Holes in CsTcO4 (cesium pertechnetate) (Pnma, no. 62) was studied in r2SCAN with spin–orbit coupling (remark: The holes are so heavy that they may hop rather than move in bands, which the calculation assumes), where its Seebeck coefficient S at T = 600 K and doping concentration 1e+18 cm⁻³ equals 876 μV/K, its Seebeck coefficient S at T = 600 K and doping concentration 1e+19 cm⁻³ equals 677 μV/K, its Seebeck coefficient S at T = 600 K and doping concentration 1e+20 cm⁻³ equals 479 μV/K and its Seebeck coefficient S at T = 600 K and doping concentration 1e+21 cm⁻³ equals 282 μV/K.
Sc3B5O12 (Pmna, no. 53) was studied in DFT-r2SCAN, where its first-neighbor distance r(B–O) equals 1.40 Å and its first-neighbor distance r(Sc–O) equals 2.08 Å.
Holes in Sb2Te2S (R-3m) was studied in r2SCAN with spin–orbit coupling (remark: The undoped crystal's own electrons and holes change the coefficient by 10 μV/K or more up to 10¹⁸ per cm³ at 300 K, up to 10¹⁹ at 600 K and up to 10¹⁹ at 900 K, and the second set's often at heavier doping and lower temperature too. Those values hang on the gap, and on giving electrons and holes the same relaxation time. r2SCAN usually makes a gap too narrow. HSE06 gives these bands a gap of 0.15 eV), where its maximum power factor divided by relaxation time at 300 K equals 19 ×10¹⁰ W/(m K² s), its maximum power factor divided by relaxation time at 600 K equals 53 ×10¹⁰ W/(m K² s) and its maximum power factor divided by relaxation time at 900 K equals 87 ×10¹⁰ W/(m K² s).
half-Heusler ScAuSn (F-43m) was studied in DFT-r2SCAN, where its elastic constant C11 equals 152 GPa, its elastic constant C12 equals 75.8 GPa and its elastic constant C44 equals 62.5 GPa.
KYS2 (R-3m, no. 166) (for T = 600 K) was studied in r2SCAN+rVV10, where its ω at 50% κph accumulation equals 78 1/cm and its ω at 90% κph accumulation equals 153 1/cm.
CsMnI3 (cesium manganese iodide) (P63/mmc, no. 194) was studied in r2SCAN+U+rVV10, where its first-neighbor distance r(Mn–I) equals 2.91 Å and its first-neighbor distance r(Cs–I) equals 4.08 Å.
IrAsS (Pca21) was studied in r2SCAN with spin–orbit coupling, where its ratio of a-axis electrical conductivity to relaxation time at 900 K without doping equals 0.00044 ×10¹⁸ per Ω m s, its undoped electrical conductivity over relaxation time along the b axis at 900 K equals 0.00046 ×10¹⁸ per Ω m s and its σcc/τ at zero doping and T = 900 K equals 0.00048 ×10¹⁸ per Ω m s.
Within r2SCAN+U and HSE06, MgV4O9 (P4/n) is found to have a frequency ω of the strongest infrared-active mode of 548 1/cm, a band strength A of the most intense IR absorption of 4561 km/mol, a total infrared absorption intensity of 10199 km/mol and a maximum polar-mode LO frequency ωLO of 1078 1/cm.
Within DFT-r2SCAN, CaLu2O4 (Pnma, no. 62) (for T = 300 K) is found to have an ω at 50% κph accumulation of 61 1/cm and an ω at 90% κph accumulation of 187 1/cm.
Within r2SCAN+rVV10 and r2SCAN, K2NaInP2 (Ibam, no. 72) is found to have a frequency ω of the strongest infrared-active mode of 214 1/cm, a band strength A of the most intense IR absorption of 779 km/mol, a total infrared absorption intensity of 1794 km/mol and a maximum polar-mode LO frequency ωLO of 293 1/cm.
Within r2SCAN+rVV10, W3MoTe6Se2 (P-6m2) is found to have a mean force-constant self-term for W of 298 N/m, a mean force-constant self-term for Mo of 283 N/m, a mean force-constant self-term for Te of 179 N/m and a mean force-constant self-term for Se of 176 N/m.
N-type conduction in LaInTeO6 (P312, no. 149) was studied in r2SCAN with spin–orbit coupling, where its maximum power factor divided by relaxation time at 300 K equals 2.9 ×10¹⁰ W/(m K² s), its maximum power factor divided by relaxation time at 600 K equals 7.8 ×10¹⁰ W/(m K² s) and its maximum power factor divided by relaxation time at 900 K equals 13 ×10¹⁰ W/(m K² s).